DFT results

Within rev-vdW-DF2//r2SCAN+rVV10, the reaction Mo(PhEt)2 → C16H19Mo* + H* (by C-H scission; Mo(PhEt)2 = bis(ethylbenzene)molybdenum) at a full inhibitor layer of (dimethylamino)trimethylsilane (bound by SiMe3(NMe2) → SiC5H14N* + ½ H2; 2.0 per nm²) on clean tungsten (110) surface (simulation cell cross-section 1.48 nm²) (remark: not checked against measurements; an unconfirmed saddle; other bonds change too; the inhibitors move aside, over an unknown barrier) is found to have an activation barrier (from the adsorbed state) of 1.71 eV.